Computed values

At the DFT-PBE level, orthorhombic Nb1 O4 Ti1 (Pmn2_1, orthorhombic) (biaxially strained by -1.2% in the (100) plane) shows a near-Fermi-level density of states (DOS, window half-width ≈ 0.4 eV) of 0.446 states/eV per atom. According to DFT-PBEsol, Ti3NbCo12 (Cmmm) (-2.25% biaxial strain in the (010) plane, other dimensions held) has a near-Fermi-level density of states (DOS, window half-width ≈ 0.4 eV) of 1.178 states/eV per atom, an energy difference ΔE with respect to the unstrained lattice of 22.98 meV per atom and a mean biaxial stress (tension positive) of -15.06 GPa.